P4/mmm NbRu(101) on Fm-3m CdF2(110) | r2SCAN+rVV10 (remark: this method failed a lab check: work of separation) | work of separation 2.30 J/m²
P41212 Ti5Si4(001) on I4/mmm Ca4Bi2O(001) | r2SCAN+rVV10 (remark: this method failed a lab check: work of separation) | work of separation 1.50 J/m²
NaF (100)/hexagonal GaN (10-10) stack | r2SCAN+rVV10 | work of separation 0.692 J/m² | shortest distance across 2.02 Å | interface dipole -2.70 eV
BiSe2 bilayer | r2SCAN+rVV10 (remark: this method failed a lab check: work of separation) | work of separation 0.344 J/m²
Fm-3m Li2S(110) on Cc Cu2GeSe3(010) | r2SCAN+rVV10 | work of separation 1.06 J/m² | shortest distance across 2.33 Å | interface dipole -1.68 eV
hexagonal CdSe (0001)A/Ca2AsI (0001) stack | r2SCAN+rVV10 | work of separation 0.683 J/m² | shortest distance across 2.83 Å | interface dipole -0.412 eV
CuAu3 (111)/CdAs2 (110) stack | r2SCAN+rVV10 (remark: this method failed a lab check: work of separation) | work of separation 1.13 J/m²
Au (100)/ScAlCO (10-11) stack | r2SCAN+rVV10 (remark: this method failed a lab check: work of separation) | work of separation 2.09 J/m²
P-6m2 GaSe(0001) on Pnma GeSe(100) | r2SCAN+rVV10 | work of separation 0.287 J/m² | shortest distance across 3.46 Å | interface dipole -0.0979 eV
Fm-3m KCl(100) on R-3m Ca2PI(10-14) | r2SCAN+rVV10 | work of separation 0.578 J/m² | shortest distance across 2.88 Å | interface dipole -1.53 eV
Pt (110)/BP (110) stack | r2SCAN+rVV10 (remark: this method failed a lab check: work of separation) | work of separation 3.52 J/m²
Pt (100)/TlCl (110) stack, lattice match 3 | r2SCAN+rVV10 (remark: this method failed a lab check: work of separation) | work of separation 1.22 J/m²
PbS (100)/Dy2O3 (110) stack | r2SCAN+rVV10 | work of separation 0.820 J/m² | shortest distance across 2.25 Å | interface dipole 0.989 eV
NaCl (100)/Cu2HgGeS4 (001) stack | r2SCAN+rVV10 | work of separation 0.360 J/m² | shortest distance across 2.63 Å | interface dipole -0.559 eV
Ir (001) on YF3 (010) | r2SCAN+rVV10 (remark: this method failed a lab check: a work of adhesion's change between two substrates) | work of separation 0.490 J/m² | work of adhesion (at most twice the metal's surface energy) 0.495 J/m² | contact angle 149 degrees
Te (10-10)/ZrCl2 (0001) stack | r2SCAN+rVV10 | work of separation 0.220 J/m² | shortest distance across 3.50 Å | interface dipole 0.141 eV